Computed values

crystal; space group; system; functional; result; experiment
ordered RbBr0.5Cl0.5; R-3m, no. 166; -; r2SCAN+rVV10; mean atomic volume 37.5 Å^3/atom; -
Fr3CrF5; P4/mbm, no. 127; -; r2SCAN+U; mean atomic volume 23.2 Å^3/atom; -
CaHgF4; P4/mmm, no. 123; -; DFT-r2SCAN; "density 6.32 g/cm³; decomposition energy (negative if stable) 1 meV per atom; E_coh per atom 3.94 eV/atom"; -
Cs3Sr2MgBi3; Cmme, no. 67; -; r2SCAN+rVV10; mean atomic volume 45.2 Å^3/atom; -
cubic ZnIn2S4; -; -; r2SCAN+rVV10; "density 4.72 g/cm³; decomposition energy (negative if stable) -9 meV per atom; E_coh per atom 3.59 eV/atom"; density 4.74 g/cm³ (spinel, prepared at 40 kbar and 670 K, quenched)
Be2MoI2Cl5; Pc, no. 7; -; r2SCAN+U; ΔHf -1.24 eV/atom; -
CsTlCa2Br6; Fm-3m, no. 225; -; HSEsol; ΔHf -1.89 eV/atom; -
K2Be5H12; P1, no. 1; spin-restricted; DFT-r2SCAN; mean atomic volume 10.8 Å^3/atom; -
FeSbO4; P-421m, no. 113; -; DFT-r2SCAN; mean atomic volume 11.0 Å^3/atom; -
Na2PtHgBi2; Pmc21; no spin; DFT-r2SCAN; mean atomic volume 26.1 Å^3/atom; -
MgV2H7; R-3m, no. 166; -; DFT-PBE; "density 3.62 g/cm³; decomposition energy (negative if stable) 101 meV per atom; E_coh per atom 2.89 eV/atom; total density of states (TDOS) at EF 0.37 per eV per atom"; -
CoMn2F6; P-1, no. 2; -; r2SCAN+U; ΔHf -2.71 eV/atom; -